Calculated properties

When rhombohedral intermetallic Zr3Rh4Zn (R-3m) is calculated with r²SCAN, the ⟨q_Bader⟩(Zr) is 1.68 e, the ⟨q_Bader⟩(Rh) is -1.29 e and the ⟨q_Bader⟩(Zn) is 0.14 e.